First-principles data

## Ni3Pt5Co2(100) (space group C2/m, #12), d_slab = 12.2 Å
PBEsol results
work function: 4.96 eV